Calculated properties

Q: What does HSE06 on r2SCAN geometries give for an In atom (bonded to 6 O at 2.07 to 2.51 Å) in a-InZnO (In:Zn = 5:1) (defect-free quenched configuration #6) (remark: such values missed their lab check, which had only other elements; a learned potential made the glass)?
A: The ¹¹⁵In quadrupolar coupling constant C_Q is -246 MHz.

Task: estimate the r2SCAN+rVV10 result for the etch step (*Si)SiBr3 + Br2(g) → *SiBr + SiBr4(g) (Br2 breaking the last Si-Si back bond; once the site has reacted with 2 HBr) on dimerized Si(100)-(2×1) with one terminal Si-H bond per dimer atom (1.18 nm² supercell) (remark: may include the relief of strain in an etched pit).
Answer: zero-point contribution to ΔE_rxn from separated reactants to separated products 0.02 eV

Q: What does optB86b-vdW on r2SCAN geometries give for Os migration by the vacancy mechanism in MoC [P-6m2] (on C's site, paired with a vacancy of C, rich limits set by the pure elements or spontaneous vacancies, ignoring other compounds) (remark: the same calculation in r2SCAN missed its lab check; diffusion in real samples may be far faster)?
A: The Ea for diffusion, equilibrium cv, Mo-rich is 3.44 eV and the Ea for diffusion, equilibrium cv, C-rich is 3.89 eV.

Task: estimate the r2SCAN result for Ru [Fm-3m] (under a constant hydrostatic pressure of 8 GPa, in tension along [100], other stresses relaxed, stress and strain counted from the hydrostatic state) (remark: past the first instability in r2SCAN).
Answer: strain perpendicular to both the pulling direction and [010] at 10% axial extension -2.7 %, strain perpendicular to both the pulling direction and [010] at 12.5% axial extension -3.2 %, strain perpendicular to both the pulling direction and [010] at 15% axial extension -3.6 %, strain perpendicular to both the pulling direction and [010] at 17.5% axial extension -4.1 %, strain perpendicular to both the pulling direction and [010] at 20% axial extension -4.6 % and strain perpendicular to both the pulling direction and [010] at 22.5% axial extension -5.1 %

Q: What does r2SCAN give for a Ga atom (bonded to 5 O; 3.97 Å from the defect) at an O vacancy (charge 0; the missing O was bonded to 2 In and 2 Ga; nearest metals Ga at 1.6 Å, In at 2.0 Å, In at 2.2 Å, Ga at 2.2 Å and Zn at 3.5 Å) in non-crystalline In–Ga–Zn oxide with [In]:[Ga]:[Zn] = 2:3:1 (remark: not checked against measurements; a learned potential made the glass; with the core hole its sign may differ)?
A: The initial-state Ga 1s binding energy relative to the average for gallium in the defect-free film is 0.02 eV and the initial-state gallium 1s core-electron binding energy minus that of the same atom without the defect is -0.07 eV.

Task: estimate the PBE0-D3(BJ)//ωB97X-D3(BJ) result for an intermediate of the gas-phase protolysis Ti(CH3)2Cp2 + HI → Ti(CH3)2CpI + CpH (singlet, whose only reacting bonds are the old Ti-C and the new H-C) (remark: not checked against measurements).
Answer: 298 K enthalpy referenced to the isolated reactants 87.9 kJ mol⁻¹

Q: What does r2SCAN+rVV10//rev-vdW-DF2 give for AlH(CH3) adsorbed on Al-terminated RuAl(100) precovered with 1.9 tmm per nm² (1.07 nm² cell, tmm: trimethylenemethane) (remark: the same calculation in rev-vdW-DF2 missed its lab check on clean surfaces)?
A: The formation energy using bulk aluminum and the gas-phase CH4 molecule as references is 0.01 eV and the change in E_ads with respect to the pristine surface (positive = less strongly bound) is -0.21 eV.

Q: What does DD-PBE0 on HSE06 geometries give for a tungsten dopant on a silicon site (WSi) in beta-carborundum (3C polytype, charge +1, spin 1/2, about D2d symmetry, nucleus: W with 4 C at 1.99 Å, part of the defect and with the most spin) (remark: transition-metal guests' couplings missed their lab check; much of the isotropic part may be the PAW potential's error; the PAW potential made test molecules' isotropic parts too large; the orbital term is left out, and may be large; the isotropic part lacks core polarization)?
A: The ¹⁸³W isotropic hyperfine coupling constant is -101 MHz.